| Crystal | Case | Method | Remark | ⁶⁷Zn quadrupole coupling constant (C_Q) [MHz] |
|---|---|---|---|---|
| a-InGaZnO4 at a low density of 5.24 g/cm³ | Zn atom (bonded to 4 O at 1.95 to 2.08 Å), no defects, quench #7 | LAK on r2SCAN geometries | such values missed their lab check; a learned potential made the glass | 15.1 |